Simulation summary

the (33-67)[1-100] symmetric tilt grain boundary in hcp Ru by DFT-r2SCAN -> d_min(Ru-Ru) 2.30 Å